Computed values

Q: What does r2SCAN give for O vacancy in the vicinity of the a-InGa3Zn2O8/a-Al2O3 interface (0.4 Å into the amorphous Al2O3 from interface 2, total charge +2, reaction: H in the O vacancy + H on a nearby anion → the vacancy + H2) (remark: one path at one site in one model; the H2 is bound to the site; an end point may not be fully relaxed; the path dips below its start; the reactants have a lower arrangement; not checked against measurements)?
A: The ΔE_rxn is 0.53 eV.

Task: estimate the r2SCAN result for a regular In-O bond near the interface of amorphous Al2O3 on amorphous InGaZn4O7 (2.0 Å into the amorphous InGaZn4O7 from interface 2, total charge 0, reaction: among the atoms of In-O + HF, a step that breaks In-O, Zn-F, Zn-O, Zn-O, O-H and Al-O and forms In-F, Zn-O, Zn-O, Zn-F, O-Al, Al-O and O-H) (remark: one path at one site in one model; not checked against measurements).
Answer: ΔE_rxn -0.53 eV

Q: What does HISS give for an O vacancy near the interface of orthorhombic Hf0.5Zr0.5O2(100) on amorphous SiO2 (0.3 Å into the orthorhombic Hf0.5Zr0.5O2 from interface 1, total charge +2, reaction: H in the O vacancy + H on a nearby anion → the vacancy + H2) (remark: one path at one site in one model; an end point may not be fully relaxed; the path dips below its end; not checked against measurements)?
A: The ΔE_rxn is -0.34 eV.

Task: estimate the RPBE result for an N-Ga3 dangling bond near the polar Al0.25Ga0.75N/SiO2 interfaces (0.9 Å into the Al0.25Ga0.75N from interface 2, the N face, (000-1), of Al0.25Ga0.75N against SiO2, total charge 0, reaction: N• + H2 → N-H + H) (remark: one path at one site in one model; not checked against measurements).
Answer: ΔE_rxn -0.16 eV

Q: What does r2SCAN give for a regular Si-Si bond near the interface of Si4O5N2 on Si(001) (1.0 Å into the Si from interface 1, total charge 0, reaction: among the atoms of Si-Si + HCl, a step that breaks Si-Si and Cl-H and forms Si-H, Si-Cl and Si-H) (remark: one path at one site in one model; not checked against measurements)?
A: The ΔE_rxn is 0.24 eV.

Task: estimate the HSE06 result for a Si dangling bond backed by two O and one Si near the SiO2/Si(111) interface (1.4 Å into the amorphous SiO2 from interface 1, total charge 0, reaction: Si• + NH3 → Si-NH2 + H) (remark: one path at one site in one model; the released atom ends up bonded, not free; an end point may not be fully relaxed; the path dips below its end; not checked against measurements).
Answer: ΔE_rxn -0.85 eV

Q: What does HISS give for a vacant O site near the interface of (001)-oriented monoclinic HfO2 on amorphous SiO2 (2.2 Å into the amorphous SiO2 from interface 1, total charge 0, reaction: among the atoms of Si-Si + HF, a step that breaks Hf-F, O-Si, Si-F, Si-O and Si-H and forms Si-H and Si-F) (remark: one path at one site in one model; not checked against measurements)?
A: The ΔE_rxn is 2.08 eV.

Q: What does r2SCAN give for a regular In-O bond near the interface of amorphous SiO2 on amorphous InGaZnO4 (1.8 Å into the amorphous InGaZnO4 from interface 1, total charge 0, reaction: among the atoms of In-O + HF, a step that breaks In-O, In-O, Zn-O, Zn-F, Zn-O and O-H and forms In-O, In-F, Zn-O, Zn-O and O-H) (remark: one path at one site in one model; may include a change elsewhere in the stack; not checked against measurements)?
A: The ΔE_rxn is -0.08 eV.

Task: estimate the HSE06 result for a regular Si-N bond near the interface of nitrided SiO2 on the polar faces of 4H-SiC (0.3 Å into the amorphous SiO2 from interface 1, the Si face, (0001), of 4H-SiC against nitrided SiO2, total charge 0, reaction: Si-N + H2 → Si-H + H-N) (remark: one path at one site in one model; not checked against measurements).
Answer: ΔE_rxn 0.70 eV

Task: estimate the HISS result for regular Ga–O bond near the interface between amorphous InGaZnO4 and amorphous HfO2 on top of it (1.4 Å into the amorphous InGaZnO4 from interface 1, total charge 0, reaction: among the atoms of Ga-O + H2, a step that breaks Ga-H, Ga-H and O-H and forms Ga-H, Ga-H and O-H) (remark: one path at one site in one model; not checked against measurements).
Answer: ΔE_rxn -0.41 eV

Q: What does RPBE give for a regular B-N bond near the interface of h-BN on monolayer WSe2 (1.9 Å into the h-BN from interface 1, total charge 0, reaction: among the atoms of B-N + H2, a step that breaks H-H and forms B-H and N-H) (remark: one path at one site in one model; may include a change elsewhere in the stack; not checked against measurements)?
A: The ΔE_rxn is 1.27 eV.

Task: estimate the r2SCAN+rVV10 result for an As_2O≡Ga• centre near the interface of Al2O3 on cation-terminated In0.5Ga0.5As(001) (0.5 Å into the In0.5Ga0.5As from interface 2, the lower cation-terminated (001) face of In0.5Ga0.5As against Al2O3, total charge 0, reaction: Ga-H + H2O → Ga-OH + H2) (remark: one path at one site in one model; an end point may not be fully relaxed; the path dips below its end; the products have a lower arrangement; not checked against measurements).
Answer: ΔE_rxn 0.36 eV

Q: What does r2SCAN give for near-interface regular Ge-Ge bond in GeO2 on Ge(001) (1.1 Å into the Ge from interface 1, total charge 0, reaction: Ge-Ge + HF → Ge-F + H-Ge) (remark: one path at one site in one model; not checked against measurements)?
A: The ΔE_rxn is 1.27 eV.

Q: What does r2SCAN give for Si_2O≡Si dangling bond near the Si(001)/Al2O3 interface (0.6 Å into the Si from interface 1, the upper (001) face of Si against Al2O3, total charge 0, reaction: Si• + HF → Si-F + H) (remark: one path at one site in one model; the released atom ends up bonded, not free; not checked against measurements)?
A: The ΔE_rxn is -0.25 eV.

Q: What does RPBE give for a regular Al-O bond near the interface of amorphous Al2O3 on amorphous InGaZnO4 (0.3 Å into the amorphous InGaZnO4 from interface 1, total charge 0, reaction: among the atoms of Al-O + H2, a step that breaks In-O, Zn-O, Zn-O and H-H and forms Zn-O, Zn-H, Zn-O and O-H) (remark: one path at one site in one model; not checked against measurements)?
A: The ΔE_rxn is 0.82 eV.

Task: estimate the HSE06 result for a dangling bond on a Ga atom back-bonded to two As and one O, near the interface between Al2O3 and GaAs(001) terminated by Ga (0.8 Å into the GaAs from interface 1, the upper cation-terminated (001) face of GaAs against Al2O3, total charge 0, reaction: Ga• + H2O → Ga-OH + H) (remark: one path at one site in one model; the released atom ends up bonded, not free; an end point may not be fully relaxed; the products have a lower arrangement; not checked against measurements).
Answer: ΔE_rxn 0.39 eV

Q: What does HSE06 give for an unsaturated bond on a Ga atom bonded to three N atoms, close to the interface of Si3N4 on the polar faces of Al0.25Ga0.75N (0.6 Å into the Al0.25Ga0.75N from interface 1, the metal face, (0001), of Al0.25Ga0.75N against Si3N4, total charge 0, reaction: Ga-H + HF → Ga-F + H2) (remark: one path at one site in one model; the bonds that change differ from those named; the start was held apart, and is no minimum; not checked against measurements)?
A: The ΔE_rxn is -2.45 eV.

Task: estimate the r2SCAN+rVV10 result for near-interface O vacancy in Al2O3/Ge(001) (0.4 Å into the amorphous Al2O3 from interface 1, the upper (001) face of Ge against Al2O3, total charge 0, reaction: among the atoms of the O vacancy + H2, a step that breaks Ge-H, Ge-H and Al-O and forms Ge-H, Ge-H, Ge-O, O-Al, Al-O and Al-H) (remark: one path at one site in one model; not checked against measurements).
Answer: ΔE_rxn 0.41 eV

Task: estimate the HSE06 result for regular Zn–O bond near the interface between amorphous In3GaZn2O8 and amorphous HfO2 on top of it (0.9 Å into the amorphous HfO2 from interface 1, total charge 0, reaction: among the atoms of Zn-O + HF, a step that breaks O-H and Hf-O and forms Zn-O, O-Hf and O-H) (remark: one path at one site in one model; not checked against measurements).
Answer: ΔE_rxn -0.58 eV

Q: What does HISS give for Si dangling bond (two Si and one O back bonds) near the interface of HfO2 on Si(001) with a SiO2 interlayer (0.6 Å into the Si from interface 1, the upper (001) face of Si against SiO2, total charge 0, reaction: Si• + H2S → Si-SH + H) (remark: one path at one site in one model; the released atom ends up bonded, not free; not checked against measurements)?
A: The ΔE_rxn is -1.05 eV.

Task: estimate the r2SCAN result for regular O atom near the a-HfO2/a-In2O3 interface (6.5 Å into the amorphous In2O3 from interface 1, total charge +1, reaction: O-H → H on another O, sought towards the channel's middle) (remark: one path at one site in one model; may include a change elsewhere in the stack; the reactants have a lower arrangement; the products have a lower arrangement; not checked against measurements).
Answer: ΔE_rxn 0.19 eV

Task: estimate the HISS result for V_S near the a-SiO2/1L-MoS2 interface (1.5 Å into the monolayer MoS2 from interface 1, total charge 0, reaction: the S vacancy + H2 → 2 H on its cations) (remark: one path at one site in one model; not checked against measurements).
Answer: ΔE_rxn -0.30 eV

Task: estimate the r2SCAN+rVV10 result for a near-interface Si dangling bond with three Si back-bonds at HfO2/Si(001) (0.7 Å into the Si from interface 2, the lower (001) face of Si against HfO2, total charge 0, reaction: Si• + NH3 → Si-NH2 + H) (remark: one path at one site in one model; the released atom ends up bonded, not free; not checked against measurements).
Answer: ΔE_rxn -0.06 eV

Task: estimate the RPBE result for an unsaturated bond on a Ga atom bonded to three N atoms, close to the interface of SiO2 on the polar faces of GaN (0.7 Å into the GaN from interface 1, the Ga face, (0001), of GaN against SiO2, total charge 0, reaction: among the atoms of Ga• + HCl, a step that breaks O-H and forms Ga-Cl) (remark: one path at one site in one model; the products have a lower arrangement; not checked against measurements).
Answer: ΔE_rxn 1.04 eV

Task: estimate the RPBE result for an N dangling bond bonded to three Ga in the Si3N4/GaN(1-100) interfacial region (1.0 Å into the GaN from interface 2, total charge 0, reaction: N• + H2 → N-H + H) (remark: one path at one site in one model; the start was held apart, and is no minimum; not checked against measurements).
Answer: ΔE_rxn -0.86 eV

Q: What does HSE06 give for O vacancy in the vicinity of the a-Al2O3/a-HfO2 interface (0.9 Å into the amorphous HfO2 from interface 1, total charge 0, reaction: among the atoms of the O vacancy + H2, a step that breaks Hf-H, Hf-H and Al-H and forms Hf-H, Hf-H and Al-H) (remark: one path at one site in one model; not checked against measurements)?
A: The ΔE_rxn is 0.00 eV.

Q: What does r2SCAN give for an O vacancy near an interface of the Hf0.5Zr0.5O2/SiO2/Si(001) stack (4.6 Å into the amorphous Hf0.5Zr0.5O2 from interface 2, the first interface of SiO2 with Hf0.5Zr0.5O2, total charge +1, reaction: H in the O vacancy → the vacancy + H on a nearby anion) (remark: one path at one site in one model; an end point may not be fully relaxed; the reactants have a lower arrangement; the end differs between HSE06 and r2SCAN; not checked against measurements)?
A: The ΔE_rxn is 1.58 eV.

Task: estimate the r2SCAN result for O vacancy in the vicinity of the a-InGaZn4O7/a-HfO2 interface (0.9 Å into the amorphous InGaZn4O7 from interface 2, total charge +2, reaction: H in the O vacancy + H on a nearby anion → the vacancy + H2) (remark: one path at one site in one model; the H2 is bound to the site; an end point may not be fully relaxed; the end is hardly a minimum; the path dips below its start; not checked against measurements).
Answer: ΔE_rxn 2.15 eV

Q: What does RPBE give for an N dangling bond bonded to three Ga in the Al2O3/GaN(0001) interfacial region (1.1 Å into the GaN from interface 2, the N face, (000-1), of GaN against Al2O3, total charge 0, reaction: N• + H2 → N-H + H) (remark: one path at one site in one model; the start was held apart, and is no minimum; the released atom ends up bonded, not free; not checked against measurements)?
A: The ΔE_rxn is -0.79 eV.

Task: estimate the RPBE result for regular Hf–O bond near the interface between amorphous InGa3Zn2O8 and amorphous HfO2 on top of it (3.0 Å into the amorphous HfO2 from interface 1, total charge 0, reaction: Hf-O + H2 → Hf-H + H-O) (remark: one path at one site in one model; the reactants have a lower arrangement; the products have a lower arrangement; not checked against measurements).
Answer: ΔE_rxn 0.17 eV

Task: estimate the r2SCAN result for a regular Ga-O bond near the interface of amorphous Al2O3 on β-Ga2O3(-201) (1.8 Å into the β-Ga2O3 from interface 1, total charge 0, reaction: Ga-O + H2 → Ga-H + H-O) (remark: one path at one site in one model; an end point may not be fully relaxed; the reactants have a lower arrangement; the products have a lower arrangement; not checked against measurements).
Answer: ΔE_rxn 0.94 eV

Q: What does HSE06 give for a near-interface Si dangling bond with Si-Ge, Si-O and Si-Si back bonds in the stack of SiO2 on Si0.5Ge0.5(001) biaxially strained to match Si (0.7 Å into the Si0.5Ge0.5 from interface 2, total charge +1, reaction: among the atoms of Si-H + H in a bond of the channel, a step that breaks Si-H and Si-H and forms Si-Si and H-H) (remark: one path at one site in one model; the H2 is bound to the site; this method missed its lab check)?
A: The ΔE_rxn is 0.39 eV.